Calculated properties

ordered TiSSe$_{0.5}$Te$_{0.5}$ in P3m1 by rVV10 → density 4.496 g/cc, mean nearest-neighbor separation 2.523 Å, length of lattice vector a 3.563 Å, c-axis lattice parameter 12.31 Å, mean distance d$_{avg}$ of the 6 nearest atoms from the Ti site 2.572 Å
Nb$_4$Ti$_2$CN$_5$ in P3m1 by PET-OMat-S (machine-learned potential) → B$_0$ 279 GPa
ordered Hf$_{0.5}$Zr$_{0.5}$Ag in P4mm by LAK → E$_{form}$ -0.02 eV/atom
niobium vanadium fluoride NbVF$_6$ in I4/mmm, +1% uniaxial strain along [110], other dimensions held by r²SCAN → total magnetic moment per atom 0.00 μB/atom
AlTaPt2 in Pmm2, on the lattice of MgTaPt2 by r²SCAN → DOS within ~0.2 eV of E$_F$ 0.414 states/eV per atom, mean Fermi velocity ⟨v$_F$⟩ 5.036 10⁵ m/s, orientationally averaged unscreened plasma frequency 4.460 eV, product of resistivity and electron mean free path, averaged over directions 14.84 10⁻¹⁶ Ω m²
A15 Cr$_3$Si by r²SCAN → length of lattice vector a 4.480 Å, density 6.800 g/cc, mean nearest-neighbor separation 2.306 Å, minimum distance from Si to its nearest neighbors 2.504 Å, longest Si–neighbour distance in the first coordination sphere 2.504 Å; vs lab value: a = 4.556 Å (A15), density 6.52 g/cm³ (A15, pycnometric)
Ta-Cr-Mn compound Ta$_2$Cr$_3$Mn in R$\bar{3}$m by MACE-MPA-0 (machine-learned potential) → softest optical mode frequency at q = 0 (negative if unstable) 129.6 cm⁻¹
W$_2$ZrS$_5$Se in Cm, +1.5% biaxial strain in the (001) plane by rVV10 → softest optical mode frequency at q = 0 (negative if unstable) 52.71 cm⁻¹
Ir-Pt-Rh compound IrPt$_3$Rh$_4$ in R$\bar{3}$m by r²SCAN → mean atomic volume 14.4 Å³/atom
Y-Ir-Sn compound YIr$_2$Sn in I4/mmm by HSE → mean atomic volume 18.0 Å³/atom
gallium aluminum nitride GaAl$_2$N$_3$ in Cmc2$_1$ by PET-OMAD-S (machine-learned potential) → θ$_D$ from the mean sound velocity 756.3 K
Ga$_6$P$_5$As in P$\bar{4}$m2 by GGA-PBEsol → softest optical mode frequency at q = 0 (negative if unstable) 62.41 cm⁻¹, average lattice thermal conductivity at 300 K 42.91 W/(m·K), lattice thermal conductivity κ$_⊥$ (normal to c) at 300 K 48.05 W/(m·K), c-axis component of the lattice thermal conductivity tensor at 300 K 32.62 W/(m·K), isotopically pure lattice thermal conductivity κ$_{pure}$ at 300 K, averaged over x, y and z 44.68 W/(m·K)